Simulation summary

compound & symmetry & functional & result \\
\hline
Na3TbHfO5 & Fddd & DFT (r2SCAN) & crystal density 6.24 g/cm³; energy relative to competing phases 21 meV/atom \\
SrP & P-62m & diffusion Monte Carlo on cohesion (with LDA's fixed nodes, against r²SCAN+rVV10) & DMC correction to the cohesive energy -0.34 eV atom⁻¹ \\
(01-15) Cs3TlI4 surface & R-3m & DFT (r2SCAN) & specific surface energy 0.10 J/m² \\
Sn4SeS3 & R3 & r²SCAN+rVV10 & bulk modulus B 25 GPa \\
TiMo2N4 & Pnnm & DFT (r2SCAN) & crystal density 6.70 g/cm³; energy relative to competing phases -92 meV/atom; cohesive energy 6.04 eV atom⁻¹; D(EF) 0.04 per eV per atom \\
BiCuVO6 & P-31m & r²SCAN+rVV10 & crystal density 6.57 g/cm³; energy relative to competing phases 191 meV/atom; cohesive energy 4.64 eV atom⁻¹; D(EF) 0.09 per eV per atom \\
AuMo3Te8 & P3m1 & the learned potential PET-MAD, at its own relaxed structure and not DFT's & volume V after geometry optimisation with a machine-learned force field 27.46 A^3/atom; formation energy from a machine learning potential at its own optimized geometries -0.163 eV atom⁻¹; machine-learned force field energy above the hull of competing phases at MLFF-optimised geometries 102 meV/atom \\
CrTiN2 & R-3m & DFT (PBEsol) & bulk modulus B 296 GPa \\
(100) Fe4CoRh3 surface & Im-3m & DFT (r2SCAN) & specific surface energy 2.40 J/m² \\
FeNiSbAs & P21/m & DFT (r2SCAN) & magnetization M 0.00 Bohr magnetons per atom \\
Zr4PtSi4 & Amm2 & DFT (r2SCAN) & volume per atom 17.2 A^3/atom \\
Nb3Ni & Pm-3n & DFT (r2SCAN) & magnetization M 0.00 Bohr magnetons per atom \\
YRh(BO3)2 & C2/c & DFT (r2SCAN) & volume per atom 9.6 A^3/atom \\
CdZn2Be2Te5 & C2 & r²SCAN+rVV10 & crystal density 5.59 g/cm³; cohesive energy 2.98 eV atom⁻¹ \\
NiPtGeO5 & P1 & r²SCAN+U & volume per atom 11.1 A^3/atom \\
LaTm3Se3S3 & I213 & DFT (r2SCAN) & volume per atom 27.2 A^3/atom \\